First-principles data

At the DD-RSH-CAM with spin-orbit coupling level, BiCuO2 in C2/c shows a computed band gap Eg of 2.76 eV.

According to DFT (r2SCAN), Li4CaGd2Al2N6 in C2/m has a crystallographic density Dx of 4.91 g cm⁻³ and an E_coh of 4.71 eV/atom.

At the r2SCAN+rVV10 level, the (102) surface of CrIn2SnAs4 in I-42m shows a γ_surf of 0.72 J m-2.

According to hybrid DFT (HSE06), CsAs3O6 in P21 has a computed band gap Eg of 4.94 eV.